DFT results

Formula  Case  Method  Remark  Result
oxidation of the Si–Ge bond in the SiGe cluster model Si(OH)F₂-GeH₃ by HO₂⁻ in water  3 extra explicit H2O, [etchant] = 1 M, multistep oxidation pathway  ωB97M-V/SMD//B3LYP-D4  this method missed its lab check; the change with temperature is unreliable; another of the molecules may react from a side branch more easily; rough, as its top isn't a saddle; ωB97M-V's barriers for Ge and SiGe are far above those from measured etch rates  Gibbs energy barrier at 80 °C (largest rise from the reactants or any minimum reached first) 48.3 kJ/mol; log10 of the Eyring rate per bond in s⁻¹ (80 °C, 1 mol/L of etchant) 5.7
aqueous peracetic acid–HF oxidation of the Si–H bond of SiH(GeH₃)₂–H as a molecular model of SiGe  +3 explicit H2O, [preassociated etchant] = 1 M, one-step oxidation  ωB97M-V/SMD//B3LYP-D4  this method missed its lab check; the change with temperature is unreliable  Gibbs energy barrier at 80 °C (largest rise from the reactants or any minimum reached first) 152.2 kJ/mol; log10 of the Eyring rate per bond in s⁻¹ (80 °C, 1 mol/L of preassociated etchant) -9.6
aqueous MoO₂(OH)-OMoO₂OH + H₃PO₄ reaction (Mo–O cleavage, MoO₃ cluster model)  1 further explicit water, [etchant] = 1 M, path with the metal binding the incoming group first  ωB97M-V/SMD//B3LYP-D4  this method missed its lab check; the change with temperature is unreliable; the metal has fewer neighbors than in many solids, so may react far more easily than its film; the metal may hold too few waters; ωB97M-V's barriers on metals are below measured ones; forms with a further bridge, which can be much lower, were left out  Gibbs energy barrier at 80 °C (largest rise from the reactants or any minimum reached first) 40.5 kJ/mol; log10 of the Eyring rate per bond in s⁻¹ (80 °C, 1 mol/L of etchant) 6.9; Gibbs energy barrier at 160 °C (largest rise from the reactants or any minimum reached first) 51.1 kJ/mol; log10 of the Eyring rate per bond in s⁻¹ (160 °C, 1 mol/L of etchant) 6.8
oxidation of the Si-Ge linkage of the cluster SiH(GeH₃)₂-GeH₃, modelling SiGe, by aqueous CH₃COOOH in the presence of HF  +3 explicit H2O, [preassociated etchant] = 1 M, one-step oxidation  ωB97M-V/SMD//B3LYP-D4  this method missed its lab check; the change with temperature is unreliable; ωB97M-V's barriers for Ge and SiGe are far above those from measured etch rates  Gibbs energy barrier at 80 °C (largest rise from the reactants or any minimum reached first) 131.6 kJ/mol; log10 of the Eyring rate per bond in s⁻¹ (80 °C, 1 mol/L of preassociated etchant) -6.6